{"compound": "Y2Ni12Ge7", "space_group": "P-6", "method": "r²SCAN", "shear modulus [GPa]": 53, "Young's modulus of elasticity [GPa]": 143}
{"compound": "barium digermanate (BaGe2O5)", "space_group": "Cmce", "method": "r²SCAN", "shear modulus [GPa]": 63, "Young's modulus of elasticity [GPa]": 159}
{"compound": "Zr5Pb3O", "space_group": "P6_3/mcm", "method": "GGA-PBEsol", "shear modulus [GPa]": 58, "Young's modulus of elasticity [GPa]": 150}
{"compound": "TmPd5As", "space_group": "P4/mmm", "method": "r²SCAN", "shear modulus [GPa]": 55, "Young's modulus of elasticity [GPa]": 148}